non-crystalline Si₀.₈₆Ca₀.₁₄O₁.₁₁₁N₀.₄₉₉ by r2SCAN with HSE06's shift (remark: a learned potential made the glass) → computed band gap energy by the Tauc method 5.63 eV, refractive index (633 nm) 1.687